DFT results

Task: estimate the LAK on r2SCAN geometries result for an O atom (bonded to 3 In and 1 Ga; 3.98 Å from the defect) at an O vacancy with one H 3.9 Å away (charge -1; as H on metal; the missing O was bonded to 2 Ga and 1 Zn; the metals nearest to the vacant site are Ga at 1.3 Å, Ga at 2.1 Å, In at 2.1 Å, Ga at 3.3 Å and Ga at 3.4 Å) in amorphous In-Ga-Zn oxide (In:Ga:Zn = 1:2:1) (remark: such values missed their lab check; a learned potential made the glass; metals trap two of the electrons, and in HSE06 such forms are almost never as stable as charge +1).
Answer: ¹⁷O quadrupole coupling C_Q (eQV_zz/h) 2.02 MHz

Q: What does HSE06-D3(BJ)//r2SCAN+rVV10 with a ωB97M-V cluster correction give for the reaction PCl3(g) → PCl2* + Cl* (dissociative adsorption) at two bonded surface atoms (bare Ge and bare Ge) on otherwise hydrogen-terminated Ge(110) surface (slab model with a 1.36 nm² lateral cell) (remark: r2SCAN+rVV10 missed its lab check on barriers; a lower path may exist)?
A: The E$_a$ (relative to the adsorbed state) is 0.64 eV, the relative energy of the transition state (zero = separated reactants) is 0.05 eV, the activation energy for the back reaction is 2.48 eV and the overall barrier height, largest energy difference between any state and a later, higher one is 0.64 eV.

Q: What does HSE06 on r2SCAN geometries give for an O atom (bonded to 4 Zn; 2.82 Å from the defect) at interstitial H (charge -1; as a hydroxyl; nearest metals Zn at 2.2 Å, Zn at 2.3 Å, Zn at 2.4 Å, Zn at 2.4 Å and Zn at 2.5 Å) in amorphous indium zinc oxide with an atomic In:Zn ratio of 1:5 (remark: such values missed their lab check; a learned potential made the glass; metals trap two of the electrons, and in HSE06 such forms are almost never as stable as charge +1; includes a lasting rearrangement of the glass)?
A: The ¹⁷O quadrupole coupling C_Q (eQV_zz/h) is -2.98 MHz.

Task: estimate the r2SCAN+rVV10//rev-vdW-DF2 result for the reaction SiH2I2* → SiH2I* + I* on Ni-terminated δ-Ni2Si(100) (axes b < a < c) precovered with 5.7 CO per nm² (1.05 nm² cell) (remark: not checked against measurements; the layer rearranges into a higher form than its reference, and a lower one may exist; it may split as it lands).
Answer: reaction energy for separately adsorbed reactants and products -0.66 eV

Task: estimate the r2SCAN+rVV10//rev-vdW-DF2 result for the reaction Ru(PhEt)(chd)(g) + 16 H2O(g) → Ru(s) + C6H6(g) + 8 CO2(g) + 22 H2(g) (PhEt: ethylbenzene, chd: 1,3-cyclohexadiene) (remark: this method missed its lab check, putting depositions too far uphill).
Answer: ZPE-uncorrected reaction energy (electronic energies only) 9.20 eV, Gibbs free energy change at 200 °C for gaseous reactants and products each at 1 bar -2.12 eV, Gibbs free energy change at 300 °C for gaseous reactants and products each at 1 bar -3.65 eV and Gibbs free energy change at 400 °C for gaseous reactants and products each at 1 bar -5.25 eV

Task: estimate the LAK on r2SCAN geometries result for an O atom (bonded to 3 In and 1 Ga at 1.82 to 2.47 Å) in amorphous indium gallium oxide with an atomic In:Ga ratio of 2:1 (pristine, quenched model 7) (remark: such values missed their lab check; a learned potential made the glass).
Answer: ¹⁷O quadrupole coupling C_Q (eQV_zz/h) -3.32 MHz

Q: What does DFT-HSE06 give for interstitial B in Al4Sb3As (P-43m) (an ordered alloy) (remark: a lower state may be missing; this method missed its lab check)?
A: The highest stable charge q is 1 e and the minimum stable charge state is -1 e.

Q: What does ωB97M-V/SMD//B3LYP-D4 give for silicon cluster SiH(SiH$_3$)$_2$-SiH$_3$, first transition state of aqueous Si-Si bond oxidation by HO$_2$⁻ (1 further explicit water, etchant at 1 mol/L, multistep oxidation; at this point: Si-O forms)?
A: The Wiberg bond order (WBO) of the silicon–silicon bond to the leaving group is 0.98, the partial charge on the central Si from IAO population analysis is 0.02 e and the IAO charge on the leaving Si is 0.47 e.

Task: estimate the HSE06 on r2SCAN geometries result for cubic BN (F-43m) with Se on 6.25% of the N sites (5.3×10²¹ cm⁻³) (periodic array of neutral dopants, at the undoped r2SCAN lattice, no spin-orbit coupling) (remark: this method missed its lab check).
Answer: electron optical mass (pristine host, rigid-band model, same carrier concentration) 0.468 m_0 and unscreened plasma energy of the undoped host in the rigid-band approximation at the same electron concentration 3.96 eV

Task: estimate the HSE06 on r2SCAN geometries result for an O atom (bonded to 2 In and 1 Ga; 3.48 Å from the defect) at an O vacancy (charge 0; the missing O was bonded to 2 In and 1 Ga; nearest metals Ga at 1.5 Å, In at 1.7 Å, In at 2.5 Å, Ga at 2.8 Å and Zn at 3.1 Å) in amorphous phase of In-Ga-Zn-O with 2:3:1 cation stoichiometry (remark: such values missed their lab check; a learned potential made the glass).
Answer: ¹⁷O quadrupole coupling C_Q (eQV_zz/h) 4.31 MHz

Q: What does r2SCAN+rVV10 give for the reaction NH3(g) → N(surface) + 3/2 H2(g) on rearranged form of bare C54-TiSi2(001), after adsorbing 7.7 N per nm² (1.57 nm² cell) (remark: not checked against measurements; a rebuilt layer, which a real surface needn't reach)?
A: The mean energy of reaction for building up this coverage from zero is -0.66 eV.

Q: What does DFT-r2SCAN give for a Ga atom (bonded to 4 O; 2.50 Å from the defect) at interstitial H (charge -1; as a hydroxyl; nearest metals Ga at 2.5 Å, Zn at 2.5 Å, In at 3.0 Å, In at 3.0 Å and Ga at 3.0 Å) in amorphous phase of In-Ga-Zn-O with 1:3:6 cation stoichiometry (remark: such values missed their lab check; a learned potential made the glass; it may ionize in a larger cell; metals trap two of the electrons, and in HSE06 such forms are almost never as stable as charge +1)?
A: The ⁷¹Ga quadrupolar coupling constant C_Q is -9.3 MHz and the η (EFG) is 0.76.

Q: What does LAK on r2SCAN geometries give for a Zn atom (bonded to 4 O at 1.99 to 2.10 Å) in amorphous indium zinc oxide with an atomic In:Zn ratio of 1:2 (pristine, quenched model 6) (remark: such values missed their lab check; a learned potential made the glass)?
A: The ⁶⁷Zn C_Q is 15.8 MHz.

Task: estimate the HSE06 ΔSCF result for an Al atom (bonded to 5 O at 1.80 to 1.90 Å; 3.4 Å from the defect's centre; 4.0 Å into the amorphous Al2O3 from the interface) at an O vacancy (charge 0; 1.9 Å into the amorphous Al2O3 from the interface) in a stack of amorphous Al2O3 on β-Ga2O3(-201) (remark: atoms' shifts narrowly missed their lab check; one small model of the interface; the glass has partly ordered; the frozen core made Al's shifts 12% off in test molecules).
Answer: defect-induced shift in the Al 2p binding energy of the same atom -0.11 eV

Q: What does LAK on r2SCAN geometries give for Sn-substituted InN (P63mc, In-site dopant fraction 6.25%, dopant concentration 2.0×10²¹ cm⁻³) (non-SOC calculation, ordered array of neutral impurities, host at its undoped r2SCAN lattice constants) (remark: not checked against measurements)?
A: The number of free electrons per dopant atom is 1.

Q: What does RPBE give for an isolated C atom on pristine Pnma-NiSi(010) (b < a, c) (remark: the same calculation in r2SCAN+rVV10 missed its lab check on barriers; the thin slab distorts; the surface is metastable, as it has a lower form)?
A: The adatom migration barrier for hopping in the second most favorable direction is 1.470 eV.

Task: estimate the RPBE on rescaled r2SCAN geometries result for an extra Ar atom in amorphous WSi2 (in one cell, at the most stable site, with nearby atoms Si 2.71, Si 2.84, Si 2.91, Si 2.97, Si 3.05, Si 3.07, Si 3.14, Si 3.21, Si 3.21, Si 3.25, Si 3.31, W 3.38, W 3.44, W 3.45, W 3.49, W 3.60, W 3.70, W 3.94 Å away, without zero-point energy) (remark: not checked against measurements; a site's energy may be too low, if the glass itself settled; a most stable site has a host atom moved to another place, and a lower one may have been missed; a learned potential made the glass).
Answer: incorporation energy at the most stable site per atom, relative to Ar gas 4.32 eV

Task: estimate the DFT-HSE06 result for Hg incorporated on the Sn sublattice in tetragonal rutile SnO$_2$ (charge +1, spin 1/2, about C2h symmetry, nucleus: Sn with 6 O at 2.04 to 2.13 Å, 3.88 Å from the atom with the most spin, mean of 2 alike) (remark: the isotropic part lacks core polarization).
Answer: smallest-magnitude principal value of the ¹¹⁹Sn hyperfine tensor 26.4 MHz, principal ¹¹⁹Sn hyperfine coupling constant of intermediate magnitude 28.0 MHz and principal ¹¹⁹Sn hyperfine coupling constant of largest magnitude 28.6 MHz

Task: estimate the DFT-PBEsol result for Ti in place of Co at the Σ = 5 (310) symmetric tilt grain boundary (tilt axis [001]) in fluorite CoSi$_2$ (solute concentration at the boundary of 1 atom/0.89 nm²) (remark: not checked against measurements; a lower, rearranged form isn't counted; the solute relaxes over 1 Å off that site).
Answer: segregation energy from its most stable form, off the lattice sites beside an empty Co site, in bulk CoSi2 (negative if bound) (most stable site) -1.86 eV

Q: What does DFT-r2SCAN give for O_i in a-In$_2$O$_3$ (in the -1 charge state, where oxygen bonds to indium atoms at 2.08, 2.17 and 2.22 Å) (remark: a learned potential made the glass)?
A: The atoms-in-molecules (AIM) charge on that oxygen atom is -1.17 e.

Q: What does r2SCAN+rVV10 give for a wurtzite Al$_{0.67}$Sc$_{0.33}$N(0001) capacitor with short-circuited Pt(111) electrodes (8 cation planes thick, ordered alloy with zigzag chains of the rarer cation, fcc Pt strained to fit the film, abrupt single-domain model, with Ti in place of the metal of the electrode's first plane at its top interface, polarized toward the top interface, at the interface that the polarization points away from) (remark: not checked against measurements; an electrode reconstructed)?
A: The area-normalised count of contacts from film aluminum to electrode platinum is 21.7 per nm², the d$_{min}$(Al_film–Pt_electrode) is 2.99 Å and the mean contact distance between the film's aluminum and the electrode's platinum atoms is 3.03 Å.

Q: What does B3LYP-D4/C-PCM give for the aqueous cleavage of the Zr-O bond of ZrF3-OSi(OH)3 (a cluster model of a silicate of Zr) by HF with H3O⁺ (3 further explicit waters, etchant at 1 mol/L, its parts already together, a path on which the metal first binds the new group) (remark: this method missed its lab check; the metal has fewer neighbors than in many solids, so may react far more easily than its film; the metal may hold too few waters; ωB97M-V's barriers on metals are below measured ones; forms with a further bridge, which can be much lower, were left out)?
A: The free energy difference at 25 °C between the two points that fix the ωB97M-V barrier (upper minus lower) is 40.5 kJ/mol.

Q: What does LC-ωPBE-D3(BJ)/SMD//B3LYP-D4 give for the aqueous reaction Si(OH)3(OCH3) + H3PO4 → CH3OH + Si(OH)3(OP(O)(OH)2) (undissociated molecules at 1 mol/L in pure water, no explicit solvent) (remark: checked against only a few measurements)?
A: The Gibbs free energy of reaction at 25 °C is -3.7 kJ/mol.

Task: estimate the r2SCAN with semicore states result for an O atom (bonded to 3 In and 1 Ga at 1.94 to 2.31 Å) in amorphous phase of In-Ga-Zn-O with 3:2:1 cation stoichiometry (pristine, quenched model 4) (remark: such values missed their lab check; a learned potential made the glass; the sign means little, as η is near 1).
Answer: ¹⁷O quadrupole coupling C_Q (eQV_zz/h) 1.52 MHz